Si0.5Ge0.5(100)-(2×1), with one F on each dimer atom, etch step (*Si)SiF3 + *Ge-F → *Si-*Ge + SiF4(g), where the two that stay were already bonded before the step (SiF4 leaving, with a neighbour's F; once the site has reacted with 2 F2), at the Si that starts bonded to F at 1.56, F at 1.58, F at 1.60 and Si at 2.33 Å, whose 2.33 Å bond breaks, 1.22 nm² cell / r2SCAN+rVV10 (remark: one random arrangement of the alloy; so low a frequency is only rough) / TS imag. freq. (lower limit): 95 cm-1